hexagonal BN, complex formed by carbon substituting for nitrogen and magnesium substituting for boron, at the measured lattice, charge +1, spin 1/2, about Cs symmetry, nucleus: B with 3 N at 1.44 to 1.45 Å, 1.44 Å from the atom with the most spin, mean of 2 alike by HSE (remark: in a test radical the isotropic part was over 25% off the all-electron value) → A(¹¹B) principal value (smallest in magnitude) -1.91 MHz, middle ¹¹B hyperfine tensor eigenvalue (ordered by magnitude) -10.9 MHz, largest-magnitude principal value of the ¹¹B hyperfine tensor -14.0 MHz, part of the ¹¹B hyperfine constant a_iso due to core-electron spin polarization 0.17 MHz